Calculated properties

With PBE0-D3(BJ)//ωB97X-D3(BJ), we obtain for bond scission in a free Mo(CO)2(PF3) molecule to form Mo(CO)2 and PF3 (remark: not checked against measurements; a ground state's spin is unsure) a dissociation energy at 0 K of 2.49 eV.